DFT results

According to r2SCAN meta-GGA, monoclinic Rb3ScTe3 [C2/m] (element: Te) has an avg. screening shift (Te 3d5/2) of 1.45 eV.